Simulation summary

[HSE06+D3] Sc2S3 [P-3m1], sheet, 2 layers: ionisation energy = 7.64 eV
[HSE06 hybrid DFT] B-Ta2O5 [C2/c], (001) surface, 13.4 Å film: ionisation energy = 9.55 eV
[HSE06 hybrid DFT] CdAlSbSe [R3m], (11-20) surface, 6.5 Å film: ionisation energy = 5.65 eV
[HSEsol] manganese tantalum fluoride (MnTa2F12) [P-1], 2D sheet, layer count 2: ionisation energy = 9.03 eV
[r2SCAN meta-GGA] Ba2GeO2Te2 [P21/m], (010) surface, 12.8 Å film: ionisation energy = 5.19 eV
[mBEEF] VOF3 [Cmc2_1], 2D sheet, layer count 2: ionisation energy = 10.58 eV
[vdW-DF-C09] GaIn2P2Sb(010) surface [Imm2], thickness t = 6.3 Å: ionisation energy = 4.48 eV
[mTASK] Sr5N2S2 [C2/m], (110) surface, 13.4 Å film: ionisation energy = 2.38 eV
[r2SCAN+rVV10] rhombohedral CrCl3 [R-3], 2D sheet, thickness 1 layer: ionisation energy = 7.42 eV
[HSE06 hybrid DFT] silver tin chloride (AgSnCl3) [R-3], (10-10)-oriented surface, thickness t = 4.1 Å: ionisation energy = 6.86 eV
[PBEsol+D3] Ga2SeS, sheet: ionisation energy = 5.92 eV
[r2SCAN+D3(BJ)] MoSSe [Pnnm], 2D sheet, thickness 1 layer: ionisation energy = 5.80 eV
[HISS] SrLi2AsH(100) surface [Cmcm], thickness t = 8.4 Å: ionisation energy = 4.21 eV
[GGA-PBEsol] sodium beryllium phosphide (NaBeP) [P4/nmm], (100)-oriented surface, thickness t = 5.6 Å: ionisation energy = 3.80 eV
[GGA-PBEsol] ZrTeHI, selenium atom occupying a tellurium lattice site (Se_Te) in a sheet, 1 out of 9 (remark: doubtful): ionisation energy = 4.29 eV
[GGA-PBEsol] magnesium nickel oxide (MgNiO3) [R-3], (0001)-oriented surface, thickness t = 13.5 Å: ionisation energy = 7.07 eV
[vdW-DF2] GaIn2As2Sb(100) surface [I-4m2], thickness t = 6.4 Å: ionisation energy = 4.83 eV
[GGA-PBEsol] Cs5H4Br(100) surface [C2/m], thickness t = 13.2 Å: ionisation energy = 3.03 eV
[r2SCAN+rVV10] Ga2NAs(11-20) surface [R3m], thickness t = 7.2 Å: ionisation energy = 5.18 eV
[HSE12] In4AlAs3Sb2 [R3m], (11-20) surface, 4.4 Å film (remark: doubtful: this k-mesh is coarse for a metal): ionisation energy = 5.61 eV
[r2SCAN meta-GGA] lithium thallium manganese bromide (Li2TlMnBr6) [P-1], (100)-oriented surface, thickness t = 5.2 Å (remark: doubtful: the cells may differ in a second way, such as a distortion that only some of them made, so their differences needn't come from the stated change): ionisation energy = 6.04 eV
[vdW-DF2] Al2InNP2(100) surface [Imm2], thickness t = 3.8 Å: ionisation energy = 5.84 eV
[HSE06 hybrid DFT] beryllium zinc selenide (BeZn3Se4) [R3m], (11-20)-oriented surface, thickness t = 7.8 Å: ionisation energy = 6.41 eV
[HISS] Gd2OS2(010) surface [P2_1/c], thickness t = 10.4 Å: ionisation energy = 6.57 eV